First-principles data

1. magnesium monoxide (MgO) [#225], interstitial Cu atom, net charge: +2, unpaired electrons: 1: DFT (PBEsol) (remark: its small supercell probably lowers the symmetry) Cu-O bond length (2 nearest O atoms) 1.81 angstrom, 3rd to 4th shortest Cu–O interatomic distance 1.99 angstrom, Cu-Mg bond length (2 nearest Mg atoms) 2.17 angstrom, 3rd to 4th shortest Cu–Mg interatomic distance 2.30 angstrom